DFT results

## Si-C scission of SiF₃-C₂H₅ by F⁻ in water, modelling a low-k film before or after plasma exposure, 3 extra explicit H2O, [etchant] = 1 M, associative pathway
ωB97M-V/SMD//B3LYP-D4 results
remark: this method missed its lab check
gas-phase electronic energy component of the Gibbs free energy of activation at 25 °C: 136.2 kJ mol⁻¹
continuum solvation contribution to the Gibbs energy of activation at 25 °C: -10.4 kJ mol⁻¹
ZPE contribution to ΔG‡ at 25 °C: -7.3 kJ mol⁻¹
thermal enthalpy contribution to ΔG‡ at 25 °C: -5.4 kJ mol⁻¹
entropic barrier −TΔS‡ at 25 °C: 13.6 kJ mol⁻¹